DFT results

| crystal | case | functional | remark | result |
|---|---|---|---|---|
| amorphous oxide with a metal composition of In:Ga:Zn = 4:2:3 | Zn atom (bonded to 4 O; 2.51 Å from the defect) at interstitial H (charge +1; as a hydroxyl; nearest metals Zn at 2.5 Å, Zn at 2.7 Å, Zn at 2.8 Å, In at 2.9 Å and Ga at 3.6 Å) | r2SCAN meta-GGA | not checked against measurements; a learned potential made the glass; without the cell's charged background, about 0.2 eV higher per unit of positive charge; with the core hole its sign may differ | Zn 1s BE shift (initial state only) vs. mean Zn BE of the defect-free film 0.02 eV; initial-state Zn 1s core-level binding energy shift relative to the same atom in the defect-free structure 0.15 eV |
| perovskite cell of 8 BaZrO<sub>3</sub> units with 6 of its barium atoms replaced by calcium | 1 SQS cell, unstressed, sp. gr. P42mc, a<sub>pc</sub> ≤ b<sub>pc</sub> ≤ c<sub>pc</sub> | PBEsol on r2SCAN+rVV10 geometries | not checked against measurements | mean Born effective charge Z*<sub>aa</sub> of Zr 5.89 e; mean Born effective charge Z*<sub>bb</sub> of Zr 5.79 e; avg. Zr Born effective charge (BEC, cc component) 5.79 e; mean Born effective charge Z*<sub>aa</sub> of O -2.81 e; mean Born effective charge Z*<sub>bb</sub> of O -2.78 e; avg. O Born effective charge (BEC, cc component) -2.78 e |
| acid attack by aqueous H<sub>3</sub>O⁺ on the silicon nitride model cluster Si(NH<sub>2</sub>)<sub>2</sub>(OH)-NH<sub>2</sub> with hydrolysis of its Si–N bond | 3 additional explicit H₂O, etchant at 1 mol L⁻¹, associative reaction path | ωB97M-V/SMD//B3LYP-D4 | this method missed its lab check; a structure keeps a stray imaginary mode | relative free energy ΔG of the adduct IM1 at 25 °C (separated reactants taken as zero) -24.6 kJ/mol |
| one Sn atom on free-standing monolayer 1H-MoS2 with Nb in place of one Mo | where it lands | r2SCAN+rVV10 | this method missed its lab check | distance of the atom from the monolayer mid-plane 3.56 angstrom |
| V_O in a-In-Ga-O (In:Ga = 1:1) | model 6 (180 atoms/cell) | DD-PBE0 | a learned potential made the glass; not checked against measurements | energy separation E<sub>C</sub> − E<sub>T</sub> for the +2/0 transition between the lowest-energy sites of the two charge states 0.00 eV |
| single Cu adatom on TiN(111), with a full layer of O in the places of the next N, and H on one O in three | - | rev-vdW-DF2 | the same calculation in r2SCAN+rVV10 missed its lab check on metal adatoms; the adatom is only metastable, as it can react with the surface; an idealized termination | energy of adsorption from the free atom (negative for stable adsorption) -0.999 eV |
| SiMe3F adsorbed on bare W(110) | non-dissociative adsorption, θ = 0.88 nm⁻² | r2SCAN+rVV10 | this method missed its lab check | binding energy to the surface (negative if bound) -0.70 eV |
| single Pd atom on free-standing monolayer 1H-WSe<sub>2</sub> with one Se of the top layer substituted by O | adsorption site on approach from below | r2SCAN+rVV10 | - | net Bader charge of Pd 0.06 e; Hirshfeld spin population of Pd, N↑ − N↓ 0.00 Bohr magnetons; net magnetic moment (spin) 0 Bohr magnetons; shortest Pd-Se distance 2.41 angstrom; shortest Pd-W distance 2.92 angstrom |
| InGaZnO<sub>4</sub> (R3m) doped with silicon to 7.7×10²⁰ atoms/cm³ (6.25% of the zinc sites) | crystalline, separate Ga and Zn layers, periodic dopants (q = 0, site sym. m), undoped r2SCAN cell, w/o SOC | LAK on r2SCAN geometries | the same calculation in HSE06 missed its lab check | Fermi level relative to the valence band maximum 3.354 eV; blue shift of the absorption edge 1.399 eV; electron optical effective mass 0.499 m_e; ħω_p 2.06 eV |
| aluminum at the coincidence-lattice interface of copper (111) with the nitrogen-terminated (0001) face of WC-type TaN | A = 0.66 nm² per solute, coincidence lattice of 4:3 surface meshes, azimuthal rotation 30°, TaN strained by -0.6% and -0.6% | r2SCAN meta-GGA | not checked against measurements; an idealized interface, with no sites tried inside the TaN; the fracture surfaces are metastable | E<sub>seg</sub>,FS (solute, bulk Cu substitutional site to Cu fracture surface, negative if bound) -0.18 eV |
| pristine InP (110) facet | surface P atom (bonded to 3 In, and to Hf of the adsorbate; 0.3 Å below the adsorbate-free surface's top heavy atom) beside the adsorbed product of the step Hf(NMe2)4 → Hf(NMe2)3* + NMe2*, θ = 0.68 nm⁻² | HSE06 ΔSCF on r2SCAN+rVV10 geometries | its lab check passed, but had no case like this; the product may have lower forms | binding energy E<sub>b</sub> of the phosphorus 2p3/2 level with respect to the vacuum level of the surface without adsorbates (calibrated to one measured line) 133.37 eV; phosphorus 2p3/2 core-electron binding energy shift (ΔCEBE) from the same level in the substrate 0.03 eV |
| polar orthorhombic (space group No. 29, Pca2_1) Hf<sub>0.5</sub>Zr<sub>0.5</sub>O<sub>2</sub> containing W on 12.5% of cation sites and compensating cation-site vacancies on 6.25% of cation sites | at zero stress, single quasirandom Zr<sub>14</sub>Hf<sub>12</sub>W<sub>4</sub>O<sub>64</sub> supercell without domain walls, tensor axes: 1 long axis, 3 along P (P = 0 in fluorite) | DFT (PBEsol) | not checked against measurements; the polar phase is strongly distorted | piezoelectric coefficient e<sub>31</sub> -1.50 C/m²; piezoelectric coefficient e<sub>32</sub> -0.80 C/m²; piezoelectric coefficient e<sub>15</sub> -0.24 C/m²; piezoelectric coefficient e<sub>24</sub> 0.21 C/m² |